Simulation summary

CaAu2Al (P63/mmc) | HSE06 hybrid DFT | average DOS within approximately ±0.2 eV of the Fermi level: 0.304 states/eV per atom | Hill shear modulus: 35.05 GPa | E_VRH: 88.11 GPa | elastic stiffness c11: 146.3 GPa | elastic stiffness c12: 66.40 GPa | elastic stiffness c13: 34.01 GPa
WNbRuCu (P2/m) | DFT (PBEsol) | lowest Γ-point phonon frequency excluding acoustic modes (imaginary reported as negative): 72.71 cm-1